Calculated properties

At the r2SCAN level, CsTi24O6N21 [C2/m] shows a shear elastic modulus of 60 GPa and a Young's modulus of 157 GPa.
According to r2SCAN, monoclinic ThHfO₄ [C2/c] has a shear elastic modulus of 81 GPa and a Young's modulus of 211 GPa.
According to r2SCAN, monoclinic Cu₆Au₃Ge [P2₁/m] has a shear elastic modulus of 26 GPa and a Young's modulus of 74 GPa.
According to r2SCAN, monoclinic Y₄HfNb₂O₁₂ [C2/m] has a shear elastic modulus of 87 GPa and a Young's modulus of 225 GPa.
At the r2SCAN level, monoclinic Li₂Sc₃Zr₅N₉ [Pm] shows a shear elastic modulus of 152 GPa and a Young's modulus of 365 GPa.
At the r²SCAN+rVV10 level, orthorhombic CuInZrS₃ [Cmcm] shows a shear elastic modulus of 28 GPa and a Young's modulus of 70 GPa.
At the r²SCAN+rVV10 level, rhombohedral Pd₂Te₇ [R3̄] shows a shear elastic modulus of 25 GPa and a Young's modulus of 67 GPa.
According to r²SCAN+U, monoclinic Ca₁₀Ti₉H₄O₂₆ [Pm] has a shear elastic modulus of 76 GPa and a Young's modulus of 192 GPa.
At the r²SCAN+U+rVV10 level, monoclinic NiWO₄ [P2/c] shows a shear elastic modulus of 78 GPa and a Young's modulus of 204 GPa.
According to r2SCAN, cubic PtGeSb [P2₁3] has a shear elastic modulus of 10 GPa and a Young's modulus of 29 GPa.
According to r2SCAN, rhombohedral NaSc₆SiBr₁₂ [R3̄] has a shear elastic modulus of 17 GPa and a Young's modulus of 40 GPa.
According to PBEsol, orthorhombic Ni₂RhSi₆ [Immm] has a shear elastic modulus of 63 GPa and a Young's modulus of 168 GPa.
According to r2SCAN, Hf2Nb4Ge3C4 [P-6m2] has a shear elastic modulus of 95 GPa and a Young's modulus of 246 GPa.
According to r2SCAN, Hf2Pt2N [P-3m1] has a shear elastic modulus of 59 GPa and a Young's modulus of 159 GPa.
At the r2SCAN level, Ca2Hf3C3O2 [I4/mmm] shows a shear elastic modulus of 136 GPa and a Young's modulus of 325 GPa.
At the r²SCAN+rVV10 level, monoclinic SbAs₃Te₆ [P2₁/m] shows a shear elastic modulus of 9 GPa and a Young's modulus of 23 GPa.